PBEsol on r2SCAN geometries predicts that an added Mg atom in a-In2O3 (Fermi level at mid-gap) (remark: not checked against measurements; a learned potential made the glass) has a most stable charge state of 2 e.
r²SCAN gives Hf_{Ti} in TiSi2 [Fddd, #70] a Bader charge of Hf of 1.31 e, a magnetic moment of Hf of 0.0 μB, a relaxation volume of 6.4 Å³, a shortest Hf-Si distance of 2.61 Å and a shortest Hf-Ti distance of 3.19 Å.
transition-state theory on ωB97M-V//PBE0-D3(BJ) gives the gas-phase reaction IrHF4 → IrF3 + HF (remark: not checked against measurements; spin-orbit coupling is treated only roughly; a ground state's spin is unsure) a log10 of the high-pressure rate constant in s⁻¹ (200 °C) of 6.3, a log10 of the high-pressure rate constant in s⁻¹ (300 °C) of 7.6 and a log10 of the high-pressure rate constant in s⁻¹ (400 °C) of 8.5.
PBEsol predicts that P substituting for Ni at the Σ9 (221)[1-10] symmetric tilt grain boundary in CsCl-type NiAl (one solute atom per 0.74 nm²) (remark: not checked against measurements) has a segregation energy from a substitutional site in bulk NiAl (negative if bound) (most stable site) of -1.58 eV.